According to SevenNet-0 (machine-learned potential), Hf₃TiN (No. 221) has a Voigt–Reuss–Hill shear modulus of 48.66 GPa, a Hill-averaged Young's modulus of 133.5 GPa, a second-order elastic constant C11 of 303.7 GPa, a second-order elastic constant C12 of 108.5 GPa, a second-order elastic constant C44 of 29.31 GPa and a ν (Hill average) of 0.372.
According to DFT-LDA, TiSn3SSe7 (P3m1) has an atomic volume of 23.2 Å3/atom.
At the HSE06 hybrid DFT level, FrPtH₂ (No. 63) shows a DOS within ~0.4 eV of EF of 0.153 states/eV per atom and a frequency of the highest optical mode at Γ in the computed cell of 1621 1/cm.
According to HSE06 hybrid DFT, CaMgPH (No. 166) (under biaxial strain of -1% in the (112̄0) plane) has a lowest Γ-point phonon frequency excluding acoustic modes (imaginary reported as negative) of 125.9 1/cm.
According to DFT (PBEsol), In2B5Sb7 (R3m) has an atomic volume of 21.5 Å3/atom.
According to DFT (PBEsol), ordered In₀.₅Al₀.₅P (No. 25) has an atomic volume of 22.8 Å3/atom.
At the HISS level, dreyerite (BiVO₄) (under biaxial strain of +0.8% in the (001) plane) shows a calculated minimum direct energy gap of 4.328 eV.
According to r2SCAN meta-GGA, Ta₂Se (No. 129) (under biaxial strain of +1% in the (001) plane) has a DOS within ~0.2 eV of EF of 0.567 states/eV per atom.
According to rVV10, LiSbS2 (Pnma) has an atomic volume of 22.8 Å3/atom.
At the DFT (PBEsol) level, In4SnO8 (C2/m) (-2.4% uniaxial strain along [001]) (remark: doubtful) shows a total (electronic + ionic) dielectric constant of 11.3.
According to BEEF-vdW, AlB2-type ScZn₂ (remark: without LO-TO splitting) has a highest Γ-point phonon frequency of 205 1/cm.
According to r2SCAN+D3(BJ), ordered W₀.₇₅Mo₀.₂₅S₀.₇₅Se₁.₂₅ (No. 156) (P = 1.5 GPa) has an atomic volume of 18.9 Å3/atom.